When the gas-phase formation of Mo(NH2)2F4 and HF from Mo(NH2)F5 and NH3 by protonolysis is calculated with ωB97X-D3(BJ), the interatomic distance R(Mo-N) of the newly created bond in the first product is 1.92 Å, the Mayer bond order (MBO) of the newly formed Mo–N bond in the first product is 1.33, the charge on Mo in the first product from Hirshfeld population analysis is 1.01 e, the newly formed H–F bond distance in product 2 is 0.93 Å and the Mayer bond order (MBO) of the newly formed H–F bond in the second product is 0.97.